Simulation summary

crystal, symmetry, case, functional, remark, result, experiment
Bi3 In5, "I4/mcm, tetragonal", -2% axial strain in the [110] direction, LDA, -, mean transverse strain ε_trans 0.831 %, -
Ba1 O6 Sn1 Sr1 Zr1, "F-43m, cubic", -, MACE-MPA-0 (machine-learned potential), -, E_f -2.87 eV/atom, -
Na4LiBr5, I4/mmm, +1% uniaxial strain along [001], PBE, -, atomic volume 26.5 Å3/atom, -
Cs2FBr, Fm-3m, -, SevenNet-l3i5 (machine-learned potential), -, atomic volume 35.3 Å3/atom, -
3C-silicon carbide, "F-43m, cubic", -, PBEsol, -, calculated minimum vertical band gap 4.444 eV, "smallest direct gap 6.0 eV (3C, 298 K)"
SiF4, -, sheet, r²SCAN+SOC, -, lowest optical-branch frequency at the BZ center (negative for an imaginary mode) 184.6 cm⁻¹, -
Ge3 Si1, "P-4m2, tetragonal", "(001) biaxial strain, ε = +2.4%", SevenNet-l3i5 (machine-learned potential), without LO-TO splitting, highest-frequency Γ mode without LO–TO splitting 327 cm⁻¹, -
Ni2 Pd1 Pt1 Si4, "Pm, monoclinic", "(001) biaxial strain, ε = -0.8%", PBEsol, -, cell parameter a 5.314 Å; lattice constant b 3.409 Å; lattice constant c 5.849 Å; density ρ 8.325 g/cm³; average nearest-neighbor distance 2.335 Å; min. Ni–1NN distance 2.334 Å, -